DFT results

Within MS2, a neutral Sn vacancy (V_Sn) (site 2 of 2) in orthorhombic SnO2 [Cmmm] ((110)-oriented, in-plane biaxial strain of -2.4%, supercell size 24 atoms) is found to have a net spin moment of the cell of 4 μB and a largest spin moment on one atom of 0.524 μB.
Within DFT-PBE, the (100) surface of orthorhombic PdNiGe2 [Pmn2_1] (5.3 Å thick layer) is found to have a density of states within about 0.2 eV of the Fermi level of 0.443 states/eV per atom.
A neutral Se-on-S antisite (Se_S) (site 1 of 2) in rhombohedral ordered PbS0.75Se0.25 [R-3m] (32-atom supercell, referenced to the pure elements) was studied in DFT-PBE, where its formation energy equals 0.0 eV.
Within DFT-PBE, the (111) surface of Si (19.0-Å-thick slab passivated with hydrogen) is found to have a surface energy relative to the bulk and H2 molecules of 0.110 J/m².
Br substituting for S in a sheet of WSSe (1 in 12) was studied in DFT-PBEsol (remark: doubtful), where its work function equals 4.0 eV.
A neutral N vacancy (V_N) (site 6 of 8) in monoclinic ordered In0.375Al0.625N [Pm] (32-atom supercell) was studied in DFT-r2SCAN, where its mean outward shift of the defect site's first shell of neighbours equals 0.032 Å and its largest shift of a host atom equals 0.426 Å.
Within optB88-vdW, the (11-20) surface of Ga2NP [R3m] (7.1 Å film) (remark: doubtful: it includes the strain energy of another functional's geometry) is found to have a surface energy of 0.7 J/m².
Within DFT-r2SCAN, Ta substituting for W (Ta_W) in a sheet of Cu2WP2Cl2 (site fraction 1/4) (remark: doubtful) is found to have an ionization potential of 4.6 eV.